Simulation summary

Y2O3(111) (bixbyite, hydroxylated, bridging OH: 3.1 nm⁻²), surface Y atom (bonded to 6 O; 1.6 Å below the surface's top heavy atom; one of 13 alike); HSE06 ΔSCF on r2SCAN+rVV10 geometries (remark: its lab check passed, but had no case like this; less sure for a transition metal in a compound); core-level Y 3d5/2 binding-energy shift (relative to the substrate's own line): 0.42 eV